{"formula": "Cu2Li2Si", "sg": "#166", "xc": "DFT (r2SCAN)", "magnetic moment [μB/atom]": 0.00}
{"formula": "IrW5Ta6", "sg": "#71", "xc": "DFT (r2SCAN)", "magnetic moment [μB/atom]": 0.00}
{"formula": "Cr3Nb3N", "sg": "#227", "xc": "DFT (r2SCAN)", "magnetic moment [μB/atom]": 0.10}
{"formula": "Ca3RuO6", "sg": "R-3", "xc": "DFT (r2SCAN)", "magnetic moment [μB/atom]": 0.20}
{"formula": "AlTm2S", "sg": "#63", "xc": "hybrid DFT (HSE06)", "remark": "4f moments left out", "magnetic moment [μB/atom]": 0.00}
{"formula": "AlGaAg2S4", "sg": "#82", "xc": "r2SCAN+rVV10", "magnetic moment [μB/atom]": 0.00}
{"formula": "Al2SbP", "sg": "#122", "xc": "HSEsol", "magnetic moment [μB/atom]": 0.00}
{"formula": "Pd2SbPo", "sg": "#187", "xc": "r2SCAN+rVV10", "magnetic moment [μB/atom]": 0.00}
{"formula": "NaPTeO5", "sg": "P-1", "xc": "DFT (r2SCAN)", "magnetic moment [μB/atom]": 0.00}
{"formula": "InY3S6", "sg": "#58", "xc": "DFT (r2SCAN)", "magnetic moment [μB/atom]": 0.00}
{"formula": "Sc4AgZn3", "sg": "R-3m", "xc": "DFT (r2SCAN)", "magnetic moment [μB/atom]": 0.00}
{"formula": "Mo", "sg": "Im-3m", "xc": "DFT (r2SCAN)", "magnetic moment [μB/atom]": 0.00}
{"formula": "Mn3OF5", "sg": "#12", "xc": "r2SCAN+U", "magnetic moment [μB/atom]": 0.00}
{"formula": "G-phase Co16Ta6Si7", "xc": "DFT (r2SCAN)", "remark": "the magnetic order is undecided", "magnetic moment [μB/atom]": 0.00}
{"formula": "Na5Ca2", "sg": "I4/mmm", "xc": "DFT (r2SCAN)", "magnetic moment [μB/atom]": 0.00}
{"formula": "Ca3W2O9", "sg": "R-3c", "xc": "hybrid DFT (HSE06)", "magnetic moment [μB/atom]": 0.00}